DFT results

At the r2SCAN + SOC level, RbSc5S8 (space group C2/m) shows a valence split off energy of 0.088 eV, a valence spin splitting of 0.00 meV, a valence spin splitting coefficient α of 0.00 eV Å, a conduction spin splitting of 0.00 meV and a conduction spin splitting coefficient α of 0.00 eV Å. At the r2SCAN level, Ca2K3O6Os (space group C2/m, no. 12) shows a sizes of spin moments (with spin-orbit coupling, Os) of 1.40 μB. At the r2SCAN level, Ca3F10Rb4 (space group I4/mmm, no. 139) shows an electron density of states mass of 0.61 m_e, an effective density of conduction states at 300 K of 1.2e+19 per cm³, a distance to the next conduction band of 0.48 eV, a hole mass of 15 m_e, a hole density of states mass of 15 m_e and an effective density of valence states at 300 K of 1.5e+21 per cm³. According to r2SCAN, CaNi4Sn12 (space group Im-3, no. 204) has a nearest neighbours (Ni–Sn) of 2.54 Å and a nearest neighbours (Ca–Sn) of 3.45 Å. At the r2SCAN+rVV10 level, Cl12CuFr4Sb2 (space group C2/m, no. 12) shows a magnetisation of 0.005 T and a spin polarisation at Fermi level of 11 %. According to r2SCAN, F11HgOs2 (space group C2/m, no. 12) has a mean Bader basin volume (Hg) of 26.9 Å³, a mean Bader basin volume (Os) of 10.6 Å³ and a mean Bader basin volume (F) of 14.8 Å³. According to r2SCAN, MnSc2Si3 (space group P63/mmc, no. 194) has a unscreened plasma energy of free electrons of 2.78 eV, a least unscreened plasma energy over polarisations of 2.62 eV, a lowest plasmon of 18.14 eV, a sunlight absorbed by an opaque piece of 46 %, a daylight through a 10 nm film of 22 % and a width of hyperbolic range of 0.00 eV. According to r2SCAN, Sc8CoAu2 (space group C2/m) has a nearest neighbours (Sc–Co) of 2.64 Å and a nearest neighbours (Sc–Au) of 2.70 Å.